Crystal & Case & Functional & Remark & net growth per cycle (GPC) of Rh at 400 °C [atoms/nm²] \\
\hline
thermal Rh ALD (precursor: Rh(COD)Cp, reactant: HCOOH, substrate: Rh(211)) & doses: 10 Pa for 2 s then 100 Pa for 10 s, with 5 s purges, cod: 1,5-cyclooctadiene & a mean-field microkinetic model on rev-vdW-DF2 (worse than guessing on published processes) & this model missed its lab check; every site acts as a step edge in the model; the precursor already loosens a ligand as it lands; the model has no sink for the precursor's carbon, so any that stays limits growth; self-limited growth & 1.3 \\